DFT results

- InBN2 (P-4m2), -0.75% biaxial strain in the (110) plane: PET-MAD-S 1.6 (machine-learned potential) energy relative to the unstrained cell 1.326 meV/atom, mean in-plane stress, positive in tension -2.841 GPa
- AlGaInN$_3$ (No. 156), -1% [0001] uniaxial strain: PBEsol energy relative to the unstrained cell 1.274 meV/atom, uniaxial stress, positive in tension -3.216 GPa
- Al3B2As5 (Imm2), +3% biaxial strain in the (100) plane, other dimensions held: PET-MAD-S 1.6+D3(BJ) (machine-learned potential) energy relative to the unstrained cell 22.90 meV/atom, mean in-plane stress, positive in tension 6.097 GPa
- CdMgSe$_2$ (No. 160), -2.4% [0001] uniaxial strain: PBEsol energy relative to the unstrained cell 2.744 meV/atom, uniaxial stress, positive in tension -1.293 GPa